Relaxed structures from a DFT study of La at the Σ7 (321)[-111] symmetric tilt grain boundary in bcc Mo

They can include metastable forms and reference structures, such as a clean host or a free molecule. Learned potentials proposed many of the starting structures, and made any amorphous part.

A periodic cell (LaMo149), relaxed in r2SCAN with the first 20 atoms held:
150
Lattice="7.2764 6.8065 0 -6.3669 6.8065 0 0 0 25.7458" pbc="T T T"
Mo -0.894 1.156 0.536
Mo -4.533 7.961 0.536
Mo -1.804 7.962 0.536
Mo 0.925 7.962 0.536
Mo 3.654 7.962 0.536
Mo -1.869 3.673 0.943
Mo 0.859 3.672 0.943
Mo 3.588 3.673 0.943
Mo -0.05 10.479 0.943
Mo 2.678 10.479 0.943
Mo 0.036 1.312 23.963
Mo -3.602 8.119 23.963
Mo -0.873 8.119 23.963
Mo 1.855 8.119 23.963
Mo 4.584 8.119 23.963
Mo -2.767 5.698 24.999
Mo -0.039 5.698 24.999
Mo 2.69 5.698 24.999
Mo 5.419 5.698 24.999
Mo 1.78 12.504 24.999
Mo -5.473 5.978 2.037
Mo -2.744 5.975 2.036
Mo -0.015 5.976 2.035
Mo 2.713 5.977 2.036
Mo 5.441 5.975 2.035
Mo -0.02 1.648 2.895
Mo -3.658 8.455 2.893
Mo -0.927 8.453 2.892
Mo 1.801 8.454 2.894
Mo 4.528 8.455 2.894
Mo -3.65 4.029 3.624
Mo -0.921 4.029 3.624
Mo 1.808 4.03 3.624
Mo -1.83 10.836 3.624
Mo 0.898 10.836 3.625
Mo -4.577 6.45 4.526
Mo -1.849 6.45 4.527
Mo 0.879 6.45 4.528
Mo 3.606 6.451 4.528
Mo 6.334 6.451 4.526
Mo -1.851 2.078 5.364
Mo 0.881 2.075 5.359
Mo -2.756 8.88 5.355
Mo -0.028 8.881 5.359
Mo 2.698 8.884 5.361
Mo -2.749 4.486 6.183
Mo -0.022 4.489 6.18
Mo 2.705 4.485 6.175
Mo -0.935 11.29 6.174
Mo 1.797 11.291 6.176
Mo -0.032 0.105 7.026
Mo -3.664 6.912 7.028
Mo -0.93 6.914 7.035
Mo 1.793 6.915 7.039
Mo 4.515 6.916 7.032
Mo -0.943 2.526 7.891
Mo 1.786 2.525 7.882
Mo -1.842 9.329 7.884
Mo 0.884 9.331 7.889
Mo 3.602 9.335 7.899
Mo -4.574 4.934 8.687
Mo -1.838 4.935 8.695
Mo 0.884 4.937 8.697
Mo 3.606 4.938 8.691
Mo -0.03 11.743 8.683
Mo -5.481 7.372 9.521
Mo -2.734 7.365 9.525
Mo 5.424 7.388 9.535
Mo -0.01 7.372 9.557
Mo 2.703 7.385 9.558
Mo 2.695 2.955 10.424
Mo -0.918 9.772 10.443
Mo -2.768 2.977 10.48
Mo -0.044 2.965 10.47
Mo 1.783 9.783 10.495
Mo -0.933 5.347 11.147
Mo -3.683 5.361 11.103
Mo 4.491 5.359 11.107
Mo 0.84 12.164 11.085
Mo 1.784 5.353 11.153
Mo -4.579 7.789 11.991
Mo 6.327 7.803 12.03
Mo -1.822 7.837 12.066
Mo 0.913 7.842 12.105
Mo 3.631 7.84 12.095
Mo -2.754 10.095 12.97
Mo 0.872 3.225 13.133
Mo -2.779 5.707 13.42
Mo 5.427 5.703 13.444
Mo 1.762 12.5 13.417
Mo -0.04 5.731 13.477
Mo 2.709 5.715 13.499
Mo -1.811 3.207 13.664
Mo -0.015 9.981 13.727
Mo 2.744 9.98 13.728
Mo -0.883 0.949 14.847
Mo -4.559 7.65 14.774
Mo -1.732 7.65 14.898
Mo 0.957 7.718 14.933
Mo 3.676 7.747 14.911
Mo -3.633 5.171 15.764
Mo -0.927 5.198 15.799
Mo 4.636 5.305 15.817
Mo 0.942 12.008 15.772
Mo 1.773 5.385 15.866
La 2.762 2.92 16.082
Mo -0.061 2.826 16.496
Mo 1.818 9.622 16.527
Mo 4.583 9.623 16.509
Mo -0.8 9.626 16.568
Mo -2.699 7.148 17.412
Mo -5.428 7.179 17.397
Mo 5.502 7.193 17.412
Mo 0.011 7.203 17.458
Mo 2.767 7.225 17.454
Mo 0.919 4.747 18.292
Mo -1.811 4.754 18.261
Mo 3.681 4.78 18.287
Mo 2.751 11.535 18.255
Mo 0.044 11.55 18.273
Mo -0.893 2.305 19.078
Mo 1.822 2.309 19.082
Mo -1.813 9.123 19.082
Mo 0.932 9.12 19.104
Mo 3.663 9.125 19.075
Mo -3.624 6.667 19.928
Mo -0.901 6.667 19.944
Mo 1.831 6.674 19.949
Mo 4.566 6.658 19.93
Mo 0.926 13.47 19.928
Mo -2.715 4.225 20.798
Mo 0.007 4.229 20.799
Mo 2.746 4.222 20.803
Mo -0.887 11.03 20.809
Mo 1.841 11.033 20.802
Mo 0.923 1.809 21.566
Mo -2.723 8.615 21.585
Mo 0.004 8.616 21.585
Mo 2.745 8.611 21.584
Mo 5.47 8.617 21.583
Mo -4.544 6.131 22.434
Mo -1.82 6.129 22.442
Mo 0.911 6.127 22.443
Mo 3.643 6.128 22.441
Mo 6.372 6.134 22.434
Mo -0.916 3.736 23.398
Mo 1.811 3.741 23.402
Mo -1.825 10.548 23.411
Mo 0.904 10.547 23.41
Mo 3.63 10.547 23.411

A periodic cell (LaMo149), relaxed in r2SCAN with the first 20 atoms held:
150
Lattice="7.2764 6.8065 0 -6.3669 6.8065 0 0 0 25.7458" pbc="T T T"
Mo -0.894 1.156 0.536
Mo -4.533 7.961 0.536
Mo -1.804 7.962 0.536
Mo 0.925 7.962 0.536
Mo 3.654 7.962 0.536
Mo -1.869 3.673 0.943
Mo 0.859 3.672 0.943
Mo 3.588 3.673 0.943
Mo -0.05 10.479 0.943
Mo 2.678 10.479 0.943
Mo 0.036 1.312 23.963
Mo -3.602 8.119 23.963
Mo -0.873 8.119 23.963
Mo 1.855 8.119 23.963
Mo 4.584 8.119 23.963
Mo -2.767 5.698 24.999
Mo -0.039 5.698 24.999
Mo 2.69 5.698 24.999
Mo 5.419 5.698 24.999
Mo 1.78 12.504 24.999
Mo -5.466 6.025 2.036
Mo -2.74 6.025 2.037
Mo -0.013 6.026 2.037
Mo 2.717 6.027 2.035
Mo 5.447 6.026 2.036
Mo -0.016 1.731 2.884
Mo -3.654 8.538 2.882
Mo -0.927 8.539 2.883
Mo 1.803 8.539 2.882
Mo 4.531 8.54 2.884
Mo -3.642 4.122 3.625
Mo -0.914 4.122 3.626
Mo 1.815 4.121 3.621
Mo -1.825 10.929 3.622
Mo 0.905 10.929 3.623
Mo -4.569 6.571 4.521
Mo -1.843 6.573 4.52
Mo 0.887 6.572 4.517
Mo 3.617 6.572 4.516
Mo 6.347 6.572 4.517
Mo -0.019 9.025 5.35
Mo -1.837 2.216 5.354
Mo 0.891 2.216 5.356
Mo -2.75 9.024 5.359
Mo 2.71 9.028 5.354
Mo -2.736 4.643 6.171
Mo -0.011 4.642 6.162
Mo 2.717 4.643 6.167
Mo -0.914 11.452 6.164
Mo 1.816 11.452 6.168
Mo -0.007 0.294 7.028
Mo -3.648 7.096 7.03
Mo -0.921 7.096 7.024
Mo 1.805 7.104 7.016
Mo 4.542 7.103 7.017
Mo -0.916 2.738 7.911
Mo 1.808 2.729 7.907
Mo -1.824 9.535 7.885
Mo 0.891 9.54 7.894
Mo 3.632 9.541 7.897
Mo 0.897 5.144 8.646
Mo 3.638 5.144 8.628
Mo 0.012 11.945 8.649
Mo -4.538 5.133 8.66
Mo -1.816 5.142 8.667
Mo -5.458 7.629 9.542
Mo -2.729 7.622 9.537
Mo -0.012 7.646 9.531
Mo 5.47 7.647 9.527
Mo 2.725 7.664 9.509
Mo 2.761 3.177 10.445
Mo -0.895 10.004 10.536
Mo 1.831 10.002 10.537
Mo -2.703 3.176 10.574
Mo 0.029 3.196 10.586
Mo 1.775 5.73 10.938
Mo 4.579 5.688 10.948
Mo -3.678 5.626 11.045
Mo -0.965 5.639 11.036
Mo 0.907 12.438 11.018
Mo -0.84 1.159 12.137
Mo -4.489 7.977 12.134
Mo -1.767 7.985 12.142
Mo 0.945 8.018 12.147
Mo 3.71 8.006 12.109
La 2.706 5.227 13.182
Mo 5.508 5.534 13.35
Mo -2.729 5.548 13.371
Mo -0.096 5.539 13.374
Mo 1.78 12.355 13.364
Mo -1.836 3.041 13.894
Mo 0.045 9.863 13.926
Mo 2.742 9.879 13.886
Mo 0.81 2.945 14.022
Mo -2.667 9.665 14.063
Mo -4.578 7.467 14.943
Mo 0.891 7.509 14.925
Mo 3.631 7.517 14.944
Mo 6.332 7.479 14.939
Mo -1.82 7.487 14.953
Mo -3.646 5.036 15.774
Mo -0.929 5.017 15.796
Mo 1.8 5.026 15.818
Mo 4.552 5.031 15.81
Mo 0.906 11.832 15.791
Mo 4.508 9.424 16.521
Mo 1.799 9.452 16.548
Mo -0.037 2.627 16.552
Mo 2.713 2.616 16.583
Mo -0.905 9.436 16.584
Mo -5.466 7.006 17.438
Mo -2.734 7.009 17.447
Mo 0.002 7.018 17.433
Mo 2.728 7.015 17.429
Mo 5.458 7.012 17.442
Mo -1.819 4.585 18.273
Mo 0.915 4.585 18.261
Mo 3.642 4.58 18.276
Mo 0.003 11.387 18.275
Mo 2.734 11.383 18.266
Mo -0.923 2.176 19.081
Mo 1.807 2.174 19.086
Mo -1.821 8.976 19.097
Mo 0.908 8.975 19.093
Mo 3.631 8.977 19.082
Mo -3.641 6.544 19.946
Mo -0.908 6.538 19.939
Mo 1.821 6.544 19.938
Mo 4.546 6.544 19.942
Mo 0.909 13.349 19.943
Mo -2.73 4.129 20.812
Mo -0.001 4.129 20.819
Mo 2.727 4.127 20.812
Mo -0.907 10.934 20.812
Mo 1.822 10.936 20.812
Mo 0.906 1.722 21.582
Mo -2.731 8.528 21.583
Mo 0.001 8.53 21.584
Mo 2.729 8.53 21.583
Mo 5.455 8.53 21.58
Mo -4.555 6.074 22.451
Mo -1.827 6.075 22.453
Mo 0.902 6.075 22.451
Mo 3.63 6.075 22.45
Mo 6.359 6.074 22.452
Mo -0.917 3.71 23.418
Mo 1.812 3.712 23.425
Mo -1.828 10.517 23.424
Mo 0.9 10.517 23.423
Mo 3.629 10.517 23.421

A slab (LaMo149), relaxed in r2SCAN with the first 20 atoms held:
150
Lattice="7.2764 6.8065 0 -6.3669 6.8065 0 0 0 37.22" pbc="T T F"
Mo 0.014 1.483 17.141
Mo -3.624 8.29 17.141
Mo -0.895 8.29 17.141
Mo 1.833 8.29 17.141
Mo 4.562 8.29 17.141
Mo -2.746 5.765 18.059
Mo -0.018 5.765 18.059
Mo 2.711 5.765 18.059
Mo 5.44 5.765 18.059
Mo 1.801 12.571 18.059
Mo -0.871 1.008 19.441
Mo -4.51 7.814 19.441
Mo -1.781 7.814 19.441
Mo 0.948 7.814 19.441
Mo 3.676 7.814 19.441
Mo -1.858 3.556 19.504
Mo 0.871 3.555 19.504
Mo 3.599 3.556 19.504
Mo -0.039 10.362 19.504
Mo 2.69 10.362 19.504
Mo -2.734 5.774 6.503
Mo -0.006 5.774 6.503
Mo 2.723 5.774 6.503
Mo 5.452 5.774 6.503
Mo 1.813 12.581 6.503
Mo -1.853 3.375 7.245
Mo 0.876 3.375 7.245
Mo 3.605 3.375 7.245
Mo -0.034 10.181 7.245
Mo 2.695 10.181 7.245
Mo -4.537 7.757 7.955
Mo -1.808 7.757 7.955
Mo 0.921 7.757 7.955
Mo 3.649 7.757 7.955
Mo 6.378 7.757 7.955
Mo -3.6 5.328 8.82
Mo -0.872 5.328 8.82
Mo 1.857 5.328 8.82
Mo 4.586 5.328 8.82
Mo 0.947 12.134 8.82
Mo -2.687 2.897 9.653
Mo 0.042 2.897 9.653
Mo 2.77 2.897 9.653
Mo -0.868 9.704 9.653
Mo 1.861 9.704 9.653
Mo -5.424 7.27 10.501
Mo -2.695 7.27 10.501
Mo 0.034 7.27 10.501
Mo 2.762 7.27 10.501
Mo 5.491 7.27 10.501
Mo -1.807 4.831 11.369
Mo 0.922 4.831 11.369
Mo 3.651 4.831 11.369
Mo 0.012 11.638 11.369
Mo 2.741 11.638 11.369
Mo -0.898 2.402 12.2
Mo 1.83 2.402 12.2
Mo -1.808 9.209 12.2
Mo 0.921 9.208 12.2
Mo 3.649 9.208 12.2
Mo -3.63 6.78 13.039
Mo -0.901 6.779 13.039
Mo 1.827 6.78 13.039
Mo 4.556 6.78 13.039
Mo 0.918 13.586 13.039
Mo -2.714 4.347 13.892
Mo 0.015 4.347 13.892
Mo 2.743 4.347 13.892
Mo -0.895 11.154 13.892
Mo 1.834 11.154 13.892
Mo 0.92 1.927 14.705
Mo -2.718 8.734 14.705
Mo 0.01 8.734 14.705
Mo 2.739 8.734 14.705
Mo 5.468 8.734 14.705
Mo -4.546 6.284 15.543
Mo -1.817 6.285 15.543
Mo 0.912 6.285 15.543
Mo 3.641 6.285 15.543
Mo 6.369 6.285 15.543
Mo -0.895 3.864 16.473
Mo 1.834 3.864 16.474
Mo -1.805 10.671 16.474
Mo 0.924 10.671 16.474
Mo 3.653 10.67 16.474
Mo -2.744 5.808 20.862
Mo -0.023 5.81 20.868
Mo 2.707 5.81 20.868
Mo 5.437 5.811 20.866
Mo 1.8 12.619 20.87
Mo 4.553 8.338 21.749
Mo 0.006 1.532 21.75
Mo -3.633 8.338 21.752
Mo -0.906 8.337 21.753
Mo 1.824 8.338 21.752
Mo -3.63 3.907 22.44
Mo -0.898 3.906 22.445
Mo 1.831 3.906 22.439
Mo -1.809 10.712 22.44
Mo 0.919 10.711 22.437
Mo -4.559 6.331 23.355
Mo -1.837 6.334 23.372
Mo 0.896 6.335 23.368
Mo 3.626 6.333 23.364
Mo 6.355 6.332 23.362
Mo -1.828 1.972 24.184
Mo 0.903 1.962 24.198
Mo -2.739 8.773 24.201
Mo -0.008 8.777 24.192
Mo 2.723 8.777 24.187
Mo -2.731 4.395 25.01
Mo -0.006 4.387 25.003
Mo 2.723 4.385 25.001
Mo -0.912 11.187 25.007
Mo 1.819 11.197 25.012
Mo 0.001 0.014 25.851
Mo -3.636 6.82 25.889
Mo -0.908 6.822 25.875
Mo 1.81 6.819 25.861
Mo 4.545 6.813 25.851
Mo -0.899 2.466 26.715
Mo 1.826 2.464 26.723
Mo -1.81 9.25 26.713
Mo 0.933 9.255 26.712
Mo 3.655 9.263 26.714
Mo -4.525 4.878 27.57
Mo -1.793 4.886 27.567
Mo 0.942 4.89 27.561
Mo 3.657 4.878 27.555
Mo 0.017 11.665 27.562
Mo -5.461 7.309 28.388
Mo -2.724 7.322 28.414
Mo 2.752 7.305 28.381
Mo 5.476 7.311 28.382
Mo -0.016 7.324 28.456
Mo 2.724 2.909 29.242
Mo -0.874 9.789 29.216
Mo -0.041 2.969 29.256
Mo 4.537 9.733 29.262
Mo 1.843 9.754 29.266
Mo -0.943 5.304 29.971
Mo 1.779 5.339 29.988
Mo 4.499 5.349 29.975
Mo -3.657 5.395 29.97
Mo 0.85 12.156 29.977
Mo 1.032 7.748 30.719
Mo 3.613 7.736 30.712
Mo 6.322 7.745 30.706
Mo -4.721 7.781 30.709
La -1.871 8.002 31.509

A slab (LaMo150), relaxed in r2SCAN with the first 20 atoms held:
151
Lattice="7.2764 6.8065 0 -6.3669 6.8065 0 0 0 37.22" pbc="T T F"
Mo 0.014 1.483 17.141
Mo -3.624 8.29 17.141
Mo -0.895 8.29 17.141
Mo 1.833 8.29 17.141
Mo 4.562 8.29 17.141
Mo -2.746 5.765 18.059
Mo -0.018 5.765 18.059
Mo 2.711 5.765 18.059
Mo 5.44 5.765 18.059
Mo 1.801 12.571 18.059
Mo -0.871 1.008 19.441
Mo -4.51 7.814 19.441
Mo -1.781 7.814 19.441
Mo 0.948 7.814 19.441
Mo 3.676 7.814 19.441
Mo -1.858 3.556 19.504
Mo 0.871 3.555 19.504
Mo 3.599 3.556 19.504
Mo -0.039 10.362 19.504
Mo 2.69 10.362 19.504
Mo -2.734 5.774 6.503
Mo -0.005 5.774 6.503
Mo 2.723 5.774 6.503
Mo 5.452 5.774 6.503
Mo 1.814 12.581 6.503
Mo -1.852 3.375 7.245
Mo 0.876 3.375 7.246
Mo 3.605 3.375 7.245
Mo -0.033 10.181 7.245
Mo 2.696 10.181 7.245
Mo -4.536 7.757 7.955
Mo -1.808 7.757 7.955
Mo 0.921 7.757 7.955
Mo 3.65 7.757 7.955
Mo 6.378 7.757 7.955
Mo -3.6 5.328 8.82
Mo -0.871 5.328 8.82
Mo 1.857 5.328 8.82
Mo 4.586 5.328 8.82
Mo 0.948 12.135 8.82
Mo -2.687 2.897 9.653
Mo 0.042 2.897 9.653
Mo 2.771 2.897 9.653
Mo -0.868 9.704 9.653
Mo 1.861 9.704 9.653
Mo -5.423 7.271 10.501
Mo -2.695 7.271 10.501
Mo 0.034 7.271 10.501
Mo 2.763 7.271 10.501
Mo 5.492 7.271 10.501
Mo -1.806 4.832 11.369
Mo 0.922 4.832 11.369
Mo 3.651 4.832 11.369
Mo 0.013 11.638 11.369
Mo 2.741 11.638 11.369
Mo -0.898 2.402 12.2
Mo 1.831 2.402 12.2
Mo -1.808 9.209 12.2
Mo 0.921 9.209 12.2
Mo 3.65 9.209 12.2
Mo -3.63 6.78 13.039
Mo -0.901 6.78 13.039
Mo 1.828 6.78 13.039
Mo 4.556 6.78 13.039
Mo 0.918 13.586 13.039
Mo -2.714 4.347 13.892
Mo 0.015 4.347 13.892
Mo 2.744 4.347 13.892
Mo -0.894 11.154 13.892
Mo 1.834 11.154 13.892
Mo 0.92 1.927 14.705
Mo -2.718 8.734 14.705
Mo 0.011 8.734 14.705
Mo 2.74 8.734 14.705
Mo 5.468 8.734 14.705
Mo -4.545 6.285 15.543
Mo -1.817 6.285 15.543
Mo 0.912 6.285 15.543
Mo 3.64 6.285 15.543
Mo 6.369 6.285 15.543
Mo -0.895 3.864 16.474
Mo 1.834 3.864 16.474
Mo -1.804 10.671 16.474
Mo 0.925 10.671 16.473
Mo 3.653 10.671 16.474
Mo -2.756 5.811 20.866
Mo -0.026 5.81 20.866
Mo 2.703 5.812 20.869
Mo 5.433 5.811 20.867
Mo 1.793 12.617 20.866
Mo -0.001 1.532 21.753
Mo -3.639 8.34 21.752
Mo -0.909 8.34 21.751
Mo 1.82 8.34 21.752
Mo 4.548 8.339 21.752
Mo -3.635 3.908 22.439
Mo -0.908 3.907 22.442
Mo 1.822 3.907 22.441
Mo -1.814 10.714 22.438
Mo 0.915 10.713 22.438
Mo -4.568 6.331 23.368
Mo -1.838 6.333 23.366
Mo 0.889 6.333 23.364
Mo 3.618 6.333 23.363
Mo 6.346 6.333 23.366
Mo -1.837 1.973 24.195
Mo 0.892 1.973 24.194
Mo -2.745 8.779 24.188
Mo -0.016 8.779 24.19
Mo 2.713 8.777 24.195
Mo -2.741 4.387 25.013
Mo -0.012 4.389 25.01
Mo 2.721 4.388 25.003
Mo -0.917 11.194 25.006
Mo 1.808 11.194 25.009
Mo -0.011 0.014 25.866
Mo -3.65 6.822 25.858
Mo -0.927 6.823 25.857
Mo 1.802 6.82 25.861
Mo 4.537 6.819 25.869
Mo -0.907 2.452 26.732
Mo 1.828 2.452 26.716
Mo -1.813 9.264 26.719
Mo 0.913 9.263 26.725
Mo 3.641 9.265 26.728
Mo 0.918 4.874 27.533
Mo -4.54 4.886 27.57
Mo -1.811 4.89 27.561
Mo 3.657 4.879 27.557
Mo 0.01 11.685 27.57
Mo -5.453 7.313 28.391
Mo -2.716 7.318 28.402
Mo 0.006 7.329 28.406
Mo 2.741 7.316 28.401
Mo 5.456 7.304 28.395
Mo -0.032 2.928 29.253
Mo 2.717 2.927 29.288
Mo -0.92 9.744 29.277
Mo 1.8 9.748 29.275
Mo 4.521 9.74 29.277
Mo -3.7 5.371 29.981
Mo -0.963 5.362 29.979
Mo 1.795 5.384 29.963
Mo 4.493 5.354 30
Mo 0.833 12.162 29.993
Mo 0.84 7.749 30.732
Mo 3.605 7.737 30.721
Mo -1.864 7.752 30.749
Mo 6.362 7.764 30.733
Mo -4.574 7.733 30.767
La 1.162 3.504 32.127

A slab (LaMo149), relaxed in r2SCAN with the first 20 atoms held:
150
Lattice="7.2764 6.8065 0 -6.3669 6.8065 0 0 0 37.22" pbc="T T F"
Mo 0.014 1.483 17.141
Mo -3.624 8.29 17.141
Mo -0.895 8.29 17.141
Mo 1.833 8.29 17.141
Mo 4.562 8.29 17.141
Mo -2.746 5.765 18.059
Mo -0.018 5.765 18.059
Mo 2.711 5.765 18.059
Mo 5.44 5.765 18.059
Mo 1.801 12.571 18.059
Mo -0.871 1.008 19.441
Mo -4.51 7.814 19.441
Mo -1.781 7.814 19.441
Mo 0.948 7.814 19.441
Mo 3.676 7.814 19.441
Mo -1.858 3.556 19.504
Mo 0.871 3.555 19.504
Mo 3.599 3.556 19.504
Mo -0.039 10.362 19.504
Mo 2.69 10.362 19.504
La -2.714 9.889 6.27
Mo -5.413 5.83 6.506
Mo -2.744 5.786 6.524
Mo -0.007 5.806 6.484
Mo 5.457 5.83 6.513
Mo 2.684 5.939 6.495
Mo 0.756 3.371 7.249
Mo 0.118 10.21 7.237
Mo 2.688 10.208 7.234
Mo -1.837 3.378 7.262
Mo -1.784 7.684 8.024
Mo 6.346 7.746 7.968
Mo -4.556 7.773 8.018
Mo 0.913 7.782 7.951
Mo 3.629 7.787 7.968
Mo -3.604 5.323 8.844
Mo 1.892 5.297 8.78
Mo 4.587 5.31 8.784
Mo -0.867 5.355 8.832
Mo 0.952 12.137 8.833
Mo 2.772 2.894 9.644
Mo -0.901 9.71 9.627
Mo -2.693 2.903 9.667
Mo 0.032 2.902 9.675
Mo 1.863 9.709 9.678
Mo -5.439 7.272 10.507
Mo -2.696 7.271 10.527
Mo 0.048 7.266 10.515
Mo 2.757 7.265 10.498
Mo 5.478 7.255 10.501
Mo -1.807 4.84 11.38
Mo 0.922 4.838 11.359
Mo 3.645 4.825 11.357
Mo 0.007 11.634 11.36
Mo 2.739 11.636 11.382
Mo -0.895 2.407 12.203
Mo 1.837 2.408 12.185
Mo -1.803 9.211 12.194
Mo 0.916 9.208 12.194
Mo 3.654 9.205 12.204
Mo -3.631 6.788 13.04
Mo -0.897 6.779 13.045
Mo 1.832 6.778 13.04
Mo 4.554 6.774 13.034
Mo 0.914 13.592 13.036
Mo -2.714 4.347 13.898
Mo 0.02 4.344 13.89
Mo 2.743 4.346 13.886
Mo -0.896 11.154 13.889
Mo 1.832 11.153 13.891
Mo 0.917 1.926 14.713
Mo -2.721 8.735 14.7
Mo 0.01 8.735 14.704
Mo 2.739 8.732 14.706
Mo 5.466 8.734 14.707
Mo -4.549 6.283 15.544
Mo -1.817 6.285 15.543
Mo 0.912 6.284 15.544
Mo 3.64 6.283 15.542
Mo 6.367 6.282 15.543
Mo -0.896 3.864 16.476
Mo 1.833 3.864 16.475
Mo -1.806 10.669 16.472
Mo 0.923 10.67 16.473
Mo 3.653 10.67 16.474
Mo -2.749 5.81 20.866
Mo -0.02 5.81 20.867
Mo 2.71 5.809 20.866
Mo 5.438 5.81 20.866
Mo 1.799 12.616 20.867
Mo 0.005 1.531 21.751
Mo -3.632 8.337 21.752
Mo -0.904 8.337 21.752
Mo 1.825 8.337 21.752
Mo 4.554 8.336 21.752
Mo -3.628 3.906 22.44
Mo -0.899 3.906 22.439
Mo 1.829 3.906 22.44
Mo -1.808 10.712 22.44
Mo 0.92 10.712 22.44
Mo -4.561 6.331 23.366
Mo -1.833 6.331 23.366
Mo 0.896 6.331 23.366
Mo 3.625 6.331 23.366
Mo 6.354 6.331 23.366
Mo -1.83 1.97 24.19
Mo 0.899 1.97 24.19
Mo -2.739 8.777 24.19
Mo -0.011 8.776 24.19
Mo 2.718 8.777 24.19
Mo -2.733 4.385 25.006
Mo -0.004 4.385 25.005
Mo 2.724 4.385 25.006
Mo -0.914 11.191 25.006
Mo 1.815 11.191 25.006
Mo -0.007 0.011 25.859
Mo -3.645 6.817 25.859
Mo -0.916 6.817 25.859
Mo 1.813 6.817 25.859
Mo 4.541 6.817 25.859
Mo -0.895 2.453 26.722
Mo 1.834 2.453 26.721
Mo -1.804 9.259 26.721
Mo 0.924 9.259 26.722
Mo 3.653 9.259 26.722
Mo -4.524 4.878 27.568
Mo -1.795 4.878 27.568
Mo 0.933 4.878 27.568
Mo 3.662 4.878 27.568
Mo 0.024 11.684 27.568
Mo -5.44 7.313 28.402
Mo -2.711 7.313 28.402
Mo 0.018 7.313 28.402
Mo 2.747 7.313 28.402
Mo 5.475 7.313 28.402
Mo -2.734 2.933 29.27
Mo -0.006 2.933 29.27
Mo 2.723 2.933 29.27
Mo -0.915 9.739 29.27
Mo 1.813 9.739 29.27
Mo -3.694 5.358 29.975
Mo -0.966 5.358 29.975
Mo 1.763 5.358 29.975
Mo 4.492 5.358 29.975
Mo 0.853 12.164 29.975
Mo -4.575 7.756 30.719
Mo -1.847 7.756 30.719
Mo 0.882 7.756 30.719
Mo 3.61 7.756 30.719
Mo 6.339 7.756 30.719
